At the r2SCAN+rVV10 with HSE06 band edges level, interstitial H in monoclinic As2Se3 (space group P21/c) (remark: a lower state may be missing) shows an E$_{ZPL}$ (electron capture, initial charge 0) of 1.19 eV, a relaxation energy for electron capture in charge state 0 of 0.38 eV, a mean energy of the phonons coupled to electron capture by a center of charge 0 of 61 meV, a classical ΔE$_{b}$ for nonradiative electron capture at charge 0 of 0.43 eV and a FWHM at room temperature of the luminescence from electron capture by a centre of charge 0 of 0.39 eV.

According to r2SCAN+rVV10 with HSE06 band edges, interstitial Ni (Ni$_\text{i}$) in GeAsSe (space group Pnna) (remark: a lower state may be missing) has an E$_{ZPL}$ (electron capture, initial charge +1) of 1.37 eV, a relaxation energy for electron capture in charge state +1 of 0.27 eV and a FWHM at room temperature of the luminescence from electron capture by a centre of charge +1 of 0.28 eV.

At the DD-RSH-CAM level, Ti on the Si site (Ti$_\text{Si}$) in 4H-SiC (space group P6$_{3}$mc) (Wyckoff 2a site, 4-fold coordinated by C, mean neighbour distance 1.88 Å) (remark: this method missed its lab check on levels) shows a zero-phonon transition energy for hole capture by the q = -1 defect of 3.02 eV, a lattice reorganization energy λ (h⁺ capture, initial q = -1) of 0.46 eV, an average phonon energy for hole capture in charge state -1 of 93 meV, a lower bound on the electron–phonon coupling strength (Huang–Rhys S) for hole capture at defect charge -1 of 4.9, a classical barrier for nonradiative hole capture in charge state -1 of 3.60 eV and an emission peak energy for radiative hole capture in charge state -1 of 2.57 eV.

At the DD-RSH-CAM level, interstitial Li (Li$_\text{i}$) in B-Nb$_{2}$O$_{5}$ (space group C2/c) (remark: a lower state may be missing; this method missed its lab check on levels) shows a zero-phonon transition energy for hole capture by the q = 0 defect of 4.49 eV, a lattice reorganization energy λ (h⁺ capture, initial q = 0) of 0.83 eV, an average phonon energy for hole capture in charge state 0 of 93 meV, a lower bound on the electron–phonon coupling strength (Huang–Rhys S) for hole capture at defect charge 0 of 8.9, a classical barrier for nonradiative hole capture in charge state 0 of 4.07 eV and an emission peak energy for radiative hole capture in charge state 0 of 3.67 eV.

According to r2SCAN+rVV10 with HSE06 band edges, Ni on the Al site (Ni$_\text{Al}$) in In$_{3}$AlAs$_{4}$ (space group P-43m) (alloy with ordered site occupancies) (remark: this method missed its lab check on levels) has a zero-phonon transition energy for hole capture by the q = -1 defect of 0.55 eV, a lattice reorganization energy λ (h⁺ capture, initial q = -1) of 0.12 eV, an average phonon energy for hole capture in charge state -1 of 18 meV, a lower bound on the electron–phonon coupling strength (Huang–Rhys S) for hole capture at defect charge -1 of 6.4, a classical barrier for nonradiative hole capture in charge state -1 of 0.41 eV and a free-to-bound emission linewidth at room temperature (hole capture in charge state -1) of 0.19 eV.

At the HSE06 hybrid DFT level, W on the Zr site (W$_\text{Zr}$) in polar orthorhombic ZrO$_{2}$ shows a zero-phonon transition energy for hole capture by the q = +1 defect of 3.13 eV, a lattice reorganization energy λ (h⁺ capture, initial q = +1) of 0.96 eV, an average phonon energy for hole capture in charge state +1 of 76 meV, a lower bound on the electron–phonon coupling strength (Huang–Rhys S) for hole capture at defect charge +1 of 12.6, a classical barrier for nonradiative hole capture in charge state +1 of 1.22 eV and an emission peak energy for radiative hole capture in charge state +1 of 2.17 eV.

At the r2SCAN with HSE06 band edges level, Au on the Zn site (Au$_\text{Zn}$) in ZnInGaO$_{4}$ (space group R3m) (remark: this method missed its lab check on levels) shows a zero-phonon transition energy for hole capture by the q = 0 defect of 2.04 eV, a lattice reorganization energy λ (h⁺ capture, initial q = 0) of 0.97 eV, an average phonon energy for hole capture in charge state 0 of 48 meV, a lower bound on the electron–phonon coupling strength (Huang–Rhys S) for hole capture at defect charge 0 of 20.2, a classical barrier for nonradiative hole capture in charge state 0 of 0.30 eV and a free-to-bound emission linewidth at room temperature (hole capture in charge state 0) of 0.59 eV.

According to r2SCAN+rVV10 with HSE06 band edges, interstitial N (N$_\text{i}$) in 2H-MoS$_{2}$ (space group P6$_{3}$/mmc) (remark: a lower state may be missing) has an E$_{ZPL}$ (electron capture, initial charge 0) of 0.81 eV, a relaxation energy for electron capture in charge state 0 of 0.11 eV, a mean energy of the phonons coupled to electron capture by a center of charge 0 of 30 meV, a lower-bound estimate of the Huang–Rhys parameter S for electron trapping in charge state 0 of 3.6, a classical ΔE$_{b}$ for nonradiative electron capture at charge 0 of 1.13 eV and a FWHM at room temperature of the luminescence from electron capture by a centre of charge 0 of 0.19 eV.

According to HSE06 hybrid DFT, As on the F site (As$_\text{F}$) in sellaite (MgF$_{2}$) has a zero-phonon transition energy for hole capture by the q = +1 defect of 4.81 eV, a lattice reorganization energy λ (h⁺ capture, initial q = +1) of 2.66 eV, an average phonon energy for hole capture in charge state +1 of 39 meV, a lower bound on the electron–phonon coupling strength (Huang–Rhys S) for hole capture at defect charge +1 of 67.8, a classical barrier for nonradiative hole capture in charge state +1 of 0.44 eV and an emission peak energy for radiative hole capture in charge state +1 of 2.16 eV.

At the r2SCAN with HSE06 band edges + a polaron self-interaction correction level, K on the Al site (K$_\text{Al}$) in sapphire (Al$_{2}$O$_{3}$) shows an E$_{ZPL}$ (electron capture, initial charge -1) of 5.07 eV, a relaxation energy for electron capture in charge state -1 of 1.49 eV, a mean energy of the phonons coupled to electron capture by a center of charge -1 of 88 meV, a lower-bound estimate of the Huang–Rhys parameter S for electron trapping in charge state -1 of 16.9, a classical ΔE$_{b}$ for nonradiative electron capture at charge -1 of 2.16 eV and a FWHM at room temperature of the luminescence from electron capture by a centre of charge -1 of 0.88 eV.

According to HSE06 hybrid DFT, Mn on the Si site (Mn$_\text{Si}$) in Si$_{2}$ON$_{2}$ (space group Cmc2$_{1}$) (remark: this method missed its lab check on levels) has a zero-phonon transition energy for hole capture by the q = -2 defect of 3.81 eV, a lattice reorganization energy λ (h⁺ capture, initial q = -2) of 1.06 eV, an average phonon energy for hole capture in charge state -2 of 93 meV, a lower bound on the electron–phonon coupling strength (Huang–Rhys S) for hole capture at defect charge -2 of 11.4, a classical barrier for nonradiative hole capture in charge state -2 of 1.80 eV and an emission peak energy for radiative hole capture in charge state -2 of 2.76 eV.

According to HSE06 hybrid DFT, interstitial Ti (Ti$_\text{i}$) in B$_{4}$C (space group Cm) (remark: a lower state may be missing; this method missed its lab check on levels) has a zero-phonon transition energy for hole capture by the q = 0 defect of 1.94 eV, a lattice reorganization energy λ (h⁺ capture, initial q = 0) of 0.73 eV, an average phonon energy for hole capture in charge state 0 of 61 meV, a classical barrier for nonradiative hole capture in charge state 0 of 0.51 eV, an emission peak energy for radiative hole capture in charge state 0 of 1.21 eV and a free-to-bound emission linewidth at room temperature (hole capture in charge state 0) of 0.54 eV.

According to DD-RSH-CAM, interstitial Ti (Ti$_\text{i}$) in zinc-blende AlAs (space group F-43m) (remark: a lower state may be missing; this method missed its lab check on levels) has an E$_{ZPL}$ (electron capture, initial charge +2) of 1.30 eV, a relaxation energy for electron capture in charge state +2 of 0.16 eV, a mean energy of the phonons coupled to electron capture by a center of charge +2 of 41 meV, a lower-bound estimate of the Huang–Rhys parameter S for electron trapping in charge state +2 of 3.9, a classical ΔE$_{b}$ for nonradiative electron capture at charge +2 of 2.03 eV and a PL peak position for radiative electron capture by the +2 charge state of 1.14 eV.

At the r2SCAN with HSE06 band edges level, interstitial Cr (Cr$_\text{i}$) in c-BAs (remark: a lower state may be missing) shows an E$_{ZPL}$ (electron capture, initial charge +1) of 1.17 eV, a relaxation energy for electron capture in charge state +1 of 0.08 eV, a mean energy of the phonons coupled to electron capture by a center of charge +1 of 49 meV, a lower-bound estimate of the Huang–Rhys parameter S for electron trapping in charge state +1 of 1.7, a classical ΔE$_{b}$ for nonradiative electron capture at charge +1 of 3.51 eV and a FWHM at room temperature of the luminescence from electron capture by a centre of charge +1 of 0.18 eV.

According to r2SCAN with HSE06 band edges, Bi on the Ga site (Bi$_\text{Ga}$) in α-Ga$_{2}$O$_{3}$ (remark: a charge may not be stable) has an E$_{ZPL}$ (electron capture, initial charge +2) of 2.39 eV, a relaxation energy for electron capture in charge state +2 of 1.20 eV, a mean energy of the phonons coupled to electron capture by a center of charge +2 of 75 meV, a lower-bound estimate of the Huang–Rhys parameter S for electron trapping in charge state +2 of 15.9, a classical ΔE$_{b}$ for nonradiative electron capture at charge +2 of 0.30 eV and a FWHM at room temperature of the luminescence from electron capture by a centre of charge +2 of 0.75 eV.

According to r2SCAN with HSE06 band edges + a polaron self-interaction correction, Ga on the Zr site (Ga$_\text{Zr}$) in HfZrO$_{4}$ (space group Cmmm) (remark: this method missed its lab check on levels) has an E$_{ZPL}$ (electron capture, initial charge 0) of 4.54 eV, a relaxation energy for electron capture in charge state 0 of 1.32 eV, a mean energy of the phonons coupled to electron capture by a center of charge 0 of 49 meV, a lower-bound estimate of the Huang–Rhys parameter S for electron trapping in charge state 0 of 26.8, a classical ΔE$_{b}$ for nonradiative electron capture at charge 0 of 1.96 eV and a FWHM at room temperature of the luminescence from electron capture by a centre of charge 0 of 0.70 eV.

According to r2SCAN with HSE06 band edges, Sn on the Hf site (Sn$_\text{Hf}$) in HfSiO$_{4}$ (space group I4$_{1}$/amd) has a zero-phonon transition energy for hole capture by the q = -2 defect of 5.05 eV, a lattice reorganization energy λ (h⁺ capture, initial q = -2) of 1.15 eV, an average phonon energy for hole capture in charge state -2 of 76 meV, a lower bound on the electron–phonon coupling strength (Huang–Rhys S) for hole capture at defect charge -2 of 15.1, a classical barrier for nonradiative hole capture in charge state -2 of 3.31 eV and a free-to-bound emission linewidth at room temperature (hole capture in charge state -2) of 0.74 eV.

At the r2SCAN with HSE06 band edges level, N on the O site (N$_\text{O}$) in cubic Dy$_{2}$O$_{3}$ (remark: this method missed its lab check on levels) shows an E$_{ZPL}$ (electron capture, initial charge 0) of 3.01 eV, a relaxation energy for electron capture in charge state 0 of 0.91 eV, a mean energy of the phonons coupled to electron capture by a center of charge 0 of 48 meV, a lower-bound estimate of the Huang–Rhys parameter S for electron trapping in charge state 0 of 18.9, a classical ΔE$_{b}$ for nonradiative electron capture at charge 0 of 1.20 eV and a FWHM at room temperature of the luminescence from electron capture by a centre of charge 0 of 0.58 eV.

At the HSE06 hybrid DFT level, interstitial N (N$_\text{i}$) in cubic diamond (C) (remark: a lower state may be missing; this method missed its lab check on levels) shows a zero-phonon transition energy for hole capture by the q = -1 defect of 3.95 eV, a lattice reorganization energy λ (h⁺ capture, initial q = -1) of 0.04 eV, an emission peak energy for radiative hole capture in charge state -1 of 3.91 eV and a free-to-bound emission linewidth at room temperature (hole capture in charge state -1) of 0.11 eV.

At the r2SCAN with HSE06 band edges level, Ti on Si's site in beta-Si3N4 (space group P63/m) (remark: this method missed its lab check on levels) shows a zero-phonon transition energy for hole capture by the q = -1 defect of 3.90 eV, a lattice reorganization energy λ (h⁺ capture, initial q = -1) of 0.76 eV, an average phonon energy for hole capture in charge state -1 of 103 meV, a lower bound on the electron–phonon coupling strength (Huang–Rhys S) for hole capture at defect charge -1 of 7.4, a classical barrier for nonradiative hole capture in charge state -1 of 3.28 eV and a free-to-bound emission linewidth at room temperature (hole capture in charge state -1) of 0.67 eV.

At the r2SCAN with HSE06 band edges level, interstitial W in GaAl7N8 (space group Cm) (an ordered alloy) (remark: a lower state may be missing) shows a zero-phonon transition energy for hole capture by the q = +1 defect of 2.87 eV, a lattice reorganization energy λ (h⁺ capture, initial q = +1) of 0.83 eV and a free-to-bound emission linewidth at room temperature (hole capture in charge state +1) of 0.61 eV.

According to HSE06 hybrid DFT, Cr on the In site (Cr$_\text{In}$) in zinc-blende InP (remark: this method missed its lab check on levels) has a zero-phonon transition energy for hole capture by the q = -1 defect of 0.79 eV, a lattice reorganization energy λ (h⁺ capture, initial q = -1) of 0.17 eV, an average phonon energy for hole capture in charge state -1 of 25 meV, a lower bound on the electron–phonon coupling strength (Huang–Rhys S) for hole capture at defect charge -1 of 6.5, a classical barrier for nonradiative hole capture in charge state -1 of 0.59 eV and an emission peak energy for radiative hole capture in charge state -1 of 0.63 eV.

According to DD-RSH-CAM, F on O's site in B-Ta2O5 (space group C2/c) (on the 8f site with 2 Ta neighbours at a mean 1.92 Å) (remark: this method missed its lab check on levels) has a zero-phonon transition energy for hole capture by the q = 0 defect of 5.13 eV, a lattice reorganization energy λ (h⁺ capture, initial q = 0) of 0.91 eV, an average phonon energy for hole capture in charge state 0 of 92 meV, a lower bound on the electron–phonon coupling strength (Huang–Rhys S) for hole capture at defect charge 0 of 10.0, a classical barrier for nonradiative hole capture in charge state 0 of 4.88 eV and an emission peak energy for radiative hole capture in charge state 0 of 4.22 eV.

At the HSE06 hybrid DFT level, interstitial W in ScAl7N8 (space group Cm) (an ordered alloy) (remark: a lower state may be missing; this method missed its lab check on levels) shows a zero-phonon transition energy for hole capture by the q = +1 defect of 2.96 eV, a lattice reorganization energy λ (h⁺ capture, initial q = +1) of 0.59 eV, an average phonon energy for hole capture in charge state +1 of 79 meV, a lower bound on the electron–phonon coupling strength (Huang–Rhys S) for hole capture at defect charge +1 of 7.5, a classical barrier for nonradiative hole capture in charge state +1 of 2.36 eV and an emission peak energy for radiative hole capture in charge state +1 of 2.37 eV.

According to DD-RSH-CAM, interstitial Cr (Cr$_\text{i}$) in rutile GeO$_{2}$ (space group P4$_{2}$/mnm) (remark: a lower state may be missing; this method missed its lab check on levels) has a zero-phonon transition energy for hole capture by the q = +2 defect of 4.53 eV, a lattice reorganization energy λ (h⁺ capture, initial q = +2) of 2.26 eV, an average phonon energy for hole capture in charge state +2 of 60 meV, a lower bound on the electron–phonon coupling strength (Huang–Rhys S) for hole capture at defect charge +2 of 37.6, a classical barrier for nonradiative hole capture in charge state +2 of 0.57 eV and an emission peak energy for radiative hole capture in charge state +2 of 2.27 eV.

According to HSE06 hybrid DFT, substitutional Sr (Sr$_\text{Si}$) in diamond cubic Si (remark: not converged with the cell's size) has an E$_{ZPL}$ (electron capture, initial charge +1) of 0.65 eV, a relaxation energy for electron capture in charge state +1 of 0.06 eV, a PL peak position for radiative electron capture by the +1 charge state of 0.59 eV and a FWHM at room temperature of the luminescence from electron capture by a centre of charge +1 of 0.13 eV.

According to DD-RSH-CAM, Fe on the Zn site (Fe$_\text{Zn}$) in zinc-blende ZnSe (remark: this method missed its lab check on levels) has an E$_{ZPL}$ (electron capture, initial charge +1) of 2.48 eV, a relaxation energy for electron capture in charge state +1 of 0.30 eV, a mean energy of the phonons coupled to electron capture by a center of charge +1 of 27 meV, a lower-bound estimate of the Huang–Rhys parameter S for electron trapping in charge state +1 of 11.4, a classical ΔE$_{b}$ for nonradiative electron capture at charge +1 of 3.91 eV and a PL peak position for radiative electron capture by the +1 charge state of 2.18 eV.

According to DD-RSH-CAM, interstitial Co (Co$_\text{i}$) in ZB GaAs (remark: a lower state may be missing; a charge may not be stable; this method missed its lab check on levels) has an E$_{ZPL}$ (electron capture, initial charge +2) of 1.29 eV, a relaxation energy for electron capture in charge state +2 of 0.41 eV, a PL peak position for radiative electron capture by the +2 charge state of 0.88 eV and a FWHM at room temperature of the luminescence from electron capture by a centre of charge +2 of 0.34 eV.

At the DD-RSH-CAM level, interstitial Cu (Cu$_\text{i}$) in rutile (TiO$_{2}$) (remark: a lower state may be missing; this method missed its lab check on levels) shows an E$_{ZPL}$ (electron capture, initial charge +3) of 3.10 eV, a relaxation energy for electron capture in charge state +3 of 1.20 eV, a mean energy of the phonons coupled to electron capture by a center of charge +3 of 76 meV, a lower-bound estimate of the Huang–Rhys parameter S for electron trapping in charge state +3 of 15.7, a classical ΔE$_{b}$ for nonradiative electron capture at charge +3 of 0.76 eV and a PL peak position for radiative electron capture by the +3 charge state of 1.90 eV.

According to r2SCAN+rVV10 with HSE06 band edges, Se on N's site in h-BN (space group P63/mmc) (remark: this method missed its lab check on levels) has a zero-phonon transition energy for hole capture by the q = 0 defect of 3.77 eV, a lattice reorganization energy λ (h⁺ capture, initial q = 0) of 0.61 eV, an average phonon energy for hole capture in charge state 0 of 98 meV, a lower bound on the electron–phonon coupling strength (Huang–Rhys S) for hole capture at defect charge 0 of 6.2, a classical barrier for nonradiative hole capture in charge state 0 of 4.09 eV and a free-to-bound emission linewidth at room temperature (hole capture in charge state 0) of 0.59 eV.

According to HSE06 hybrid DFT, Mn on the Si site (Mn$_\text{Si}$) in GeSi$_{3}$ (space group P-4m2) (at the 2g position of the ordered alloy, a site surrounded by 2 Si and 2 Ge atoms at 2.38 Å on average) (remark: this method missed its lab check on levels) has an E$_{ZPL}$ (electron capture, initial charge 0) of 0.47 eV.

At the r2SCAN with HSE06 band edges level, Fe on the Al site (Fe$_\text{Al}$) in InAl$_{7}$N$_{8}$ (space group Cm) (chemically ordered alloy, 2a site, 4 N neighbors, mean bond length 1.91 Å) (remark: this method missed its lab check on levels) shows a zero-phonon transition energy for hole capture by the q = -1 defect of 3.34 eV, a lattice reorganization energy λ (h⁺ capture, initial q = -1) of 0.59 eV, an average phonon energy for hole capture in charge state -1 of 79 meV, a lower bound on the electron–phonon coupling strength (Huang–Rhys S) for hole capture at defect charge -1 of 7.5, a classical barrier for nonradiative hole capture in charge state -1 of 3.17 eV and a free-to-bound emission linewidth at room temperature (hole capture in charge state -1) of 0.54 eV.